formula  space group  method  volume [Å³ per atom]
MnK2I5Br  I4mm, #107  r2SCAN meta-GGA  38.0